| Compound | Space group | Functional | Remark | Formation energy from the elements [eV/atom] | experiment |
|---|---|---|---|---|---|
| RbKCdS2 | I-4m2 | DFT-PBEsol | - | -0.7 | - |
| Sn3Pb5O12 | P1, #1 | DFT-PBEsol | - | -1.3 | - |
| CsTbS2 | P63/mmc, #194 | DFT-PBEsol | - | -1.9 | - |
| Zr2CuAs4 | P-4m2, #115 | LAK | doubtful: it includes the strain energy of another functional's geometry | -0.7 | - |
| Hf4Nb4ZnIn | Cmmm | DFT-r2SCAN | - | -0.1 | - |
| Y6AsPSe4 | C2/m | AM05 | doubtful: it includes the strain energy of another functional's geometry | -1.8 | - |
| thallium(I) hexafluoroantimonate | C2/m, #12 | DFT (LDA) | doubtful: it includes the strain energy of another functional's geometry | -2.3 | - |
| NbPdAl | I4mm, #107 | DFT-HSE06 | doubtful: it includes the strain energy of another functional's geometry | -0.7 | - |
| RbKCaO2 | I4mm, #107 | DFT-PBEsol | - | -1.3 | - |
| ZrTi5O3 | P31m, #157 | AM05 | - | -1.9 | - |
| Pb5Si2C | P3m1, #156 | DFT (LDA) | - | 0.6 | - |
| RbNaMg2P2 | P4mm, #99 | WC | doubtful: it includes the strain energy of another functional's geometry | -0.6 | - |
| Rh2CuAl | P4/mmm, #123 | RPA@r2SCAN | - | -0.5 | - |
| sodium hydroselenide | R3m, #160 | RPA@r2SCAN | doubtful: it includes the strain energy of another functional's geometry | -0.7 | NaHSe (II, R-3m): formation enthalpy -116.3 kJ/mol, or -0.4018 eV/atom |
| Ag2Tl | Cm, #8 | PET-OMat-S (machine-learned potential) | - | 0.1 | - |
| W3Al4 | I4/mmm, #139 | SevenNet-0 (machine-learned potential) | - | -0.2 | - |